Calculated properties

Within r2SCAN, the (100) surface of Sr4Al6O12S (space group I-43m) (remark: perhaps lowered by a distortion) is found to have a surface energy of 1.55 J m-2. The (110) surface of Ru3Al2Ge (space group Cmmm) was studied in r2SCAN, where its surface energy equals 2.41 J m-2. Within r2SCAN+rVV10, the (213) surface of KWN2 (space group I-42d) is found to have a surface energy of 0.65 J m-2. A (10-11)-oriented surface of Cs3F9Fe2 (space group P6_3/mmc, hexagonal) was studied in r2SCAN+U, where its surface energy equals 0.21 J m-2. Within r2SCAN, the (110) surface of AgCrHfS4 (space group Imma) is found to have a surface energy of 0.63 J m-2. Within r2SCAN, the (001) surface of MgMn5O8 (space group I-4m2) is found to have a surface energy of 0.70 J m-2. Within r2SCAN, a (10-12)-oriented surface of N2SiTi3 (space group P6_3/mmc, hexagonal) is found to have a surface energy of 2.02 J m-2. The (112) surface of Rh2HfAl (space group I4/mmm) was studied in r2SCAN, where its surface energy equals 1.87 J m-2.